sodium carbide (Na2C2) [C2/m, monoclinic] by DFT-r2SCAN -> net moment 0.00 μB/atom
K2NiPtF6 [P4/m, tetragonal] by r²SCAN+U -> net moment 0.00 μB/atom
Cr5Ga [C2/m] by HSE06+D3 -> net moment 0.00 μB/atom
LuMnNi4 [F-43m, cubic] by DFT-r2SCAN -> net moment 0.91 μB/atom
Cs2NaSbBr6 [Fm-3m] by DFT-r2SCAN -> net moment 0.00 μB/atom
silicon (Si) [P2/m, monoclinic] by DFT-PBEsol -> net moment 0.00 μB/atom
NbRuAs [Pnma] by DFT-PBE -> net moment 0.00 μB/atom
Na2MgF4 [P21/c] by DFT-r2SCAN -> net moment 0.00 μB/atom
SrMgGe [Pnma, orthorhombic] by DFT-HSE06 -> net moment 0.00 μB/atom
MnOsAs [P-62m, hexagonal] by DFT-r2SCAN -> net moment 1.35 μB/atom
Co3Ga2Al [P4/mmm, tetragonal] by DFT-r2SCAN -> net moment 0.00 μB/atom
Li2NiW2O8 [P-1, triclinic] by r²SCAN+U -> net moment 0.00 μB/atom
KCu3O4 [P4/mmm] by r²SCAN+rVV10 -> net moment 0.00 μB/atom
MgMnF3 [Pm-3m, cubic] by r²SCAN+U -> net moment 0.00 μB/atom
cubic nickel rhodite by DFT-r2SCAN -> net moment 0.00 μB/atom
PdI2Br [C2/c] by r²SCAN+rVV10 -> net moment 0.00 μB/atom
AgBi2SbO6 [R3, rhombohedral] by r²SCAN+rVV10 -> net moment 0.00 μB/atom
Na2CoH5 [P4/mmm, tetragonal] by DFT-r2SCAN -> net moment 0.00 μB/atom
TaSCl3 [P-421m, tetragonal] by r²SCAN+rVV10 -> net moment 0.00 μB/atom
Na3Cu2Ni3O10 [C2/m, monoclinic] by r²SCAN+U (remark: the magnetic order is undecided) -> net moment 0.00 μB/atom
Ca2FeSbO6 [P21/c, monoclinic] by r²SCAN+U -> net moment 0.00 μB/atom
Cs2GeBr4 [I4/mmm] by DFT-r2SCAN -> net moment 0.00 μB/atom
PrMg3Te4 [P3m1, trigonal] by DFT-r2SCAN (remark: 4f moments left out) -> net moment 0.00 μB/atom
Li2EuTa2O7 [I4/mmm, tetragonal] by DFT-r2SCAN -> net moment 0.00 μB/atom
LiCaFeF6 [P-31c, trigonal] by DFT-r2SCAN (remark: the magnetic order is undecided) -> net moment 0.00 μB/atom
MnAg9O2 [P-3m1] by DFT-r2SCAN -> net moment 0.00 μB/atom
LuAuO2 [P63/mmc, hexagonal] by DFT-PBE -> net moment 0.00 μB/atom
BaCd2As2 [I4/mmm, tetragonal] by DFT-HSE06 -> net moment 0.00 μB/atom
Rb2CuAs [Cmcm, orthorhombic] by HSEsol -> net moment 0.00 μB/atom
niobium dinitride (NbN2) [P21/c, monoclinic] by DFT-r2SCAN -> net moment 0.00 μB/atom
Ca2Rh3B [R-3m, rhombohedral] by DFT-r2SCAN -> net moment 0.00 μB/atom
NaTlMnI4 [I-4, tetragonal] by DFT-r2SCAN -> net moment 0.00 μB/atom